DFT results

Within DFT-r2SCAN, the (201) surface of Sc2Pd2In in P4/mbm (ending in Pd over Sc) is found to have a specific surface energy of 1.2 J/m2.

Within DFT-r2SCAN, a dilute Ni impurity in ζ-dimanganese nitride in Pbcn, orthorhombic (remark: it replaces Mn; with a chemical potential of -0.04 eV for the replaced atom) is found to have a ΔH_sol (elemental solute reference) of 0.78 eV.

A S_Te center in monoclinic BiInTeS2 in P2_1/m, monoclinic was studied in DD-RSH-CAM (remark: further charges may be stable), where its charge-state transition level (2+/0) referenced to the VBM equals 0.50 eV and its charge-state transition level (2+/0) under the CBM equals 1.13 eV.

A (110) slab of antifluorite potassium hexachloroplatinate (top layer 2 Cl, then K2PtCl2, from the bulk band edges) was studied in DFT-HSE06, where its EA equals 5.2 eV.

F on S's site in CuInSiS4 in I-4 was studied in r²SCAN with HSE06 band edges, where its charge-state transition level (+/0) referenced to the VBM equals 1.69 eV, its donor ionization energy (+/0) equals 1.03 eV, its acceptor ionization energy (0/−) equals 1.98 eV and its charge-state transition level (0/−) under the CBM equals 0.73 eV.

Within DFT-HSE06, the F_i–Mg_Hf complex in monoclinic hafnium oxide in P2_1/c, monoclinic (remark: Mg_Hf–F_i(-1) can rearrange into a lower defect; Mg_Hf–F_i can rearrange into a lower defect) is found to have a metastable charge-state transition level (−/2−) referenced to the VBM of 2.32 eV and a metastable charge-state transition level (−/2−) under the CBM of 3.37 eV.

Within r²SCAN+rVV10 with HSE06 band edges, Li on Sr's site in SrMg2Bi2 in P-3m1 (in the growth that favours it most) is found to have a formation energy (charge 0, Fermi level at VBM) of 0.74 eV and a formation energy (charge -1, Fermi level at VBM) of 0.76 eV.

A Sn_Sb center in tetragonal zirconium platinum gallium antimonide (Zr2Pt2GaSb) in I-42d, tetragonal was studied in DFT-HSE06, where its acceptor ionization energy (0/−) equals 0.04 eV and its charge-state transition level (0/−) under the CBM equals 1.36 eV.

A (0001) slab of hexagonal chromium dinitride (CrN2) in P6_3/mmc, hexagonal (top layer N, then Cr, from the bulk band edges) was studied in DFT-HSE06, where its VBM depth below vacuum equals 7.2 eV.

Within r²SCAN+rVV10 with HSE06 band edges, a F_S center in monoclinic AsSF in P2_1/m, monoclinic is found to have an emission linewidth at 300 K for hole capture by the -1 charge state of 0.48 eV.

Within DFT-r2SCAN, a (001) slab of orthorhombic zirconium aluminum nitride (Zr3AlN) in Cmcm, orthorhombic (top layer Zr, then N) is found to have a workfunction of 3.5 eV.

Within DFT-r2SCAN, C on N's site next to Sc on Ga's site in wurtzite GaN in P63mc is found to have a charge-state transition level (3+/0) referenced to the VBM of -0.38 eV and an acceptor ionization energy (0/−) of 0.96 eV.

Within DFT-r2SCAN, the random-alloy phase of V0.5Ta0.5 in Im-3m, cubic is found to have a ΔE_mix of 60.4 meV per atom, an interaction parameter Ω of 0.242 eV per shared site, a crystallographic density D_x of 12.2 g/cm3 and a relative volume deviation from Vegard's law of 1.6 %.

Within DFT-r2SCAN, a (100) slab of tetragonal TiCuGa2 intermetallic in P4/mmm, tetragonal (top layer TiGa, then CuGa and, on the other side, top layer CuGa, then TiGa) is found to have an avg. surface energy γ_s of 1.72 J/m2 and a mean direction-averaged surface stress (tensile positive) of 1.8 N/m.

Within RPA+ on r²SCAN's orbitals, migration of the antimony interstitial in zinc selenide (ZnSe) (+1 charge state) (remark: this method missed its lab check) is found to have a migration energy barrier for 3D percolation of 0.69 eV.

A N_O center in wolframite-type scandium tantalate (4g (0.28, 0.39, 0.06)) was studied in DFT-HSE06, where its PL band width W(300 K) for electron capture by the 0 state equals 0.71 eV.

Within r²SCAN with HSE06 band edges, Zn on Sn's site in kesterite Cu2ZnSnSe4 in I-4 (in the growth that favours it most) (remark: further charges may be stable) is found to have a formation energy (charge -1, Fermi level at VBM) of 1.86 eV and a formation energy (charge -2, Fermi level at VBM) of 2.05 eV.

An O_Cl center in alpha-cuprous aluminum tetrachloride was studied in r²SCAN with HSE06 band edges, where its charge-state transition level (+/0) referenced to the VBM equals 0.43 eV, its donor ionization energy (+/0) equals 4.06 eV, its acceptor ionization energy (0/−) equals 1.82 eV and its charge-state transition level (0/−) under the CBM equals 2.67 eV.

Within DFT-HSE06, the (010) surface of NaCa2IO6 in P21/c (ending in O over O, from the bulk band edges) is found to have an EA of 3.0 eV.

A F_Te center in tetragonal ordered Cd0.5Zn0.5Te in P-4m2, tetragonal (under the most favorable growth conditions for the defect) was studied in r²SCAN+rVV10 with HSE06 band edges, where its formation energy (charge +1, Fermi level at VBM) equals 0.66 eV, its formation energy (charge 0, Fermi level at VBM) equals 2.02 eV, its formation energy (charge -1, Fermi level at VBM) equals 2.71 eV and its formation energy (charge -2, Fermi level at VBM) equals 5.09 eV.

Within DFT-r2SCAN, the Si_Al–C_O complex in α-alumina in R-3c, rhombohedral is found to have a charge-state transition level (3+/2+) referenced to the VBM of 1.25 eV, a charge-state transition level (2+/+) referenced to the VBM of 1.49 eV, a charge-state transition level (+/0) referenced to the VBM of 2.35 eV, an acceptor ionization energy (0/−) of 4.07 eV and a charge-state transition level (−/3−) referenced to the VBM of 6.81 eV.

Zn vacancy in Ag2CdZn3Ga2S8 in P1 (site 1a at 0.49 0.83 0.76, in the growth that favours it most) was studied in r²SCAN with HSE06 band edges (remark: further charges may be stable), where its formation energy (charge +2, Fermi level at VBM) equals 1.64 eV, its formation energy (charge 0, Fermi level at VBM) equals 2.43 eV, its formation energy (charge -1, Fermi level at VBM) equals 2.76 eV and its formation energy (charge -2, Fermi level at VBM) equals 3.76 eV.

monoclinic uranium titanium selenide (UTiSe4) in P2/m, monoclinic was studied in r²SCAN+rVV10, where its μ_0M_s equals 0.15 T and its spin polarization at the Fermi level equals 100 %.

Within r²SCAN with HSE06 band edges, S on P's site in Li3P7 in P212121 (site 4a at 0.03 0.93 0.23) (remark: further charges may be stable) is found to have an emission linewidth at 300 K for hole capture by the -1 charge state of 0.50 eV.

Within DFT-r2SCAN, a (001) slab of monoclinic calcium gallate (top layer 2 O, then O, O, Ga, Ga, CaGa and Ga, from the bulk band edges) is found to have an EA of 3.9 eV.

A H_i center in trigonal Fr3Lu(PO4)2 in P-3m1, trigonal was studied in DD-RSH-CAM, where its charge-state transition level (+/−) referenced to the VBM equals 5.93 eV and its charge-state transition level (+/−) under the CBM equals 2.30 eV.

Within DFT-HSE06, a (010) slab of monoclinic cadmium zinc telluride (CdZn2Te3) in Cc, monoclinic (top layer CdZnTe, then Te, from the bulk band edges) is found to have a VBM depth below vacuum of 5.7 eV.

Within DFT-r2SCAN, a dilute Si impurity in hexagonal PrPdZn intermetallic in P-62m, hexagonal (remark: it replaces Zn; with a chemical potential of -0.44 eV for the replaced atom) is found to have a ΔH_sol (elemental solute reference) of -0.81 eV.

A (100) slab of 2-manganese tetraphosphide in P-1, triclinic (top layer P, then P and P, from the bulk band edges) was studied in DFT-r2SCAN, where its VBM depth below vacuum equals 5.3 eV.

The (02-21) surface of Sr7CaPt2O12 in R32 (ending in O over Sr2O (out of Sr2O2) and O, from the bulk band edges) was studied in DFT-HSE06, where its EA equals 0.6 eV.

A (001) slab of tetragonal SrBiS2F in P4/nmm, tetragonal (top layer S, then Bi) was studied in r²SCAN+rVV10, where its out-of-plane displacement of outer sulfur atoms (positive away from the slab centre) equals -0.10 angstrom.

Within DFT-r2SCAN, the (0001) surface of Ti2SnC MAX phase in P63/mmc (ending in Sn over Ti and, on the other side, ending in Ti over C) is found to have an avg. surface energy γ_s of 1.99 J/m2 and a mean direction-averaged surface stress (tensile positive) of 2.1 N/m.